Calculated properties

Within r2SCAN+rVV10, Sn2SiS4 (No. 4) is found to have a ρ of 3.83 g/cc, a formation energy with respect to competing phases of 11 meV atom⁻¹ and a cohesive energy per atom of 4.05 eV atom⁻¹. Experiment gives Sn2SiS4 (monoclinic, P21/c) a density of 3.869 g/cm³ (X-ray density).
half-Heusler MgNiSb (wavelength: 250, thickness: 10) was studied in PBEsol, from the optical spectrum, where its intraband plasma frequency equals 5.90 eV.
Within HSE06, Hg2P3Cl (No. 15) is found to have a calculated bandgap of 1.73 eV.
Within HSE06, LiCaIrH6 (P3m1) is found to have a calculated lowest direct bandgap of 4.83 eV.
Within r2SCAN+rVV10, RbLiCu2Br4 (No. 23) is found to have a ΔE_f of -1.07 eV atom⁻¹.
Within r2SCAN+rVV10, HfTaB4 (No. 191) is found to have a magnetic moment of 0.00 μB/atom.
Within r2SCAN+rVV10, MgAl2Te4 (No. 121) is found to have a ρ of 4.37 g/cc, a formation energy with respect to competing phases of 17 meV atom⁻¹ and a cohesive energy per atom of 3.43 eV atom⁻¹.
Within r²SCAN, LiTiO(BO3) (No. 158) is found to have a ρ of 2.68 g/cc and a cohesive energy per atom of 6.15 eV atom⁻¹.
InGa2S3 (No. 8) was studied in HSE06, where its calculated bandgap equals 2.63 eV.
IrBiAs (No. 14) was studied in r²SCAN (remark: without LO-TO splitting), where its highest Γ-point phonon frequency equals 283 cm⁻¹.
Within r²SCAN, Rb2PdC2 (No. 164) is found to have a ΔE_f of -0.04 eV atom⁻¹.
RhIr3B (No. 156) was studied in r2SCAN, from the Fermi surface, where its average plasma frequency equals 6.52 eV.